First-principles data

Q: What does HISS give for a Sb2Se3(010) slab [P21/m] (6.0 Å thick film) (remark: doubtful: it includes the strain energy of another functional's geometry)?
A: The γ_surf is 0.3 J m-2.

Q: What does r²SCAN give for a CN3Nb3Ti(11-20) slab [R3m] (7.7 Å thick film)?
A: The γ_surf is 2.6 J m-2.

Q: What does MEAM (force field) give for the (100) surface of Pd7Cu5 [C2/m] (3.6 Å film)?
A: The γ_surf is 1.6 J m-2.

Task: estimate the r²SCAN result for a MoNiTi4(110) slab [P4/mmm] (6.6 Å thick film).
Answer: γ_surf 2.0 J m-2